Simulation summary

| crystal | theory | work of separation (WoS) [J/m²] | metal–substrate work of adhesion W_a (not exceeding 2σ_metal) [J/m²] | equilibrium wetting angle θ_eq [°] | interface distance d_int [Å] |
|---|---|---|---|---|---|
| CuAu (101) in contact with WC-terminated W2C (110) | r2SCAN+rVV10 | 3.18 | 2.81 | 0 | 1.60 |